Calculated properties

| formula | system | method | remark | net Rh atom uptake per ALD cycle at 300 °C [atoms/nm²] |
|---|---|---|---|---|
| thermal ALD of Rh on Rh(111) using RhCl3 and SiH4 | doses: 10 Pa for 2 s then 100 Pa for 10 s, with 5 s purges | a mean-field microkinetic model on r²SCAN+rVV10//rev-vdW-DF2 (worse than guessing on published processes) | this model missed its lab check; some by-products' volatility is assumed; the slab's lower magnetic state isn't used; self-limited growth, with solid Rh2Si favoured | 11 |